DFT results

At the r²SCAN, without spin-orbit coupling, over all directions level, CdSb2O6 in No. 162 shows an electron effective mass of 0.27 m_e.

According to HSE06 with spin-orbit coupling where it matters, over all directions, ZnCd2O3 in No. 44 has an electron effective mass of 0.19 m_e.

At the r²SCAN, without spin-orbit coupling, over all directions level, orthorhombic perovskite HfSrO3 in No. 62 shows an electron effective mass of 0.73 m_e.

At the HSE06 with spin-orbit coupling where it matters, over all directions level, stannite GaZn2CuS4 shows an electron effective mass of 0.21 m_e.

At the r²SCAN+rVV10, without spin-orbit coupling, over all directions level, GaInSe3 in No. 169 shows an electron effective mass of 0.17 m_e.

At the HSE06 with spin-orbit coupling where it matters, over all directions level, Zn2GeSiP4 in I-4 (carriers: electrons) shows an electron effective mass of 0.61 m_e.

At the DFT (r2SCAN) level, TlBr2 in No. 52 shows an electron effective mass of 1.01 m_e.

At the HSE06 with spin-orbit coupling where it matters, over all directions level, In5P3S3 in Pmm2 shows an electron effective mass of 0.17 m_e.

At the HSE06 with spin-orbit coupling where it matters, over all directions level, Ga4GeSb2Te in I-42m shows an electron effective mass of 0.09 m_e.

According to r²SCAN+rVV10, without spin-orbit coupling, over all directions, InMg2AgS4 in No. 8 has an electron effective mass of 0.24 m_e.

According to HSE06 with spin-orbit coupling where it matters, over all directions, MgIn2GeN4 in I-42m has an electron effective mass of 0.18 m_e.

At the r²SCAN+rVV10, without spin-orbit coupling, over all directions level, calcite-type InBO3 shows an electron effective mass of 0.45 m_e.

According to HSE06 with spin-orbit coupling where it matters, over all directions, SbCl5 in No. 194 has an electron effective mass of 0.48 m_e.

At the HSE06 with spin-orbit coupling where it matters, over all directions level, BeGeP2 in No. 122 shows an electron effective mass of 0.43 m_e.

According to r²SCAN, without spin-orbit coupling, over all directions, Ti3O3N2 in No. 63 has an electron effective mass of 1.14 m_e.

According to DFT (r2SCAN), AlInTe3 in No. 9 has an electron effective mass of 0.30 m_e.

According to HSE06 with spin-orbit coupling where it matters, over all directions, BiTa2O6F in Imma has an electron effective mass of 0.83 m_e.

According to DFT (r2SCAN), Mg3SeS2 in No. 164 has an electron effective mass of 0.35 m_e.

At the HSE06 with spin-orbit coupling where it matters, over all directions level, ReNa2Br6 in No. 14 (carriers: electrons) (remark: without spin-orbit coupling) shows an electron effective mass of 3.62 m_e.